DFT results

| compound | symmetry | case | theory | remark | min. Sc-N distance at max. stress (neighbors defined at zero strain) [Å] | largest separation of initially neighbouring scandium and nitrogen atoms at the highest stress reached [Å] |
|---|---|---|---|---|---|---|
| ScN (scandium nitride) | Fm-3m | in shear on (001) along [110], other stresses relaxed | DFT (r2SCAN) | past the first instability in r2SCAN | 2.21 | 2.41 |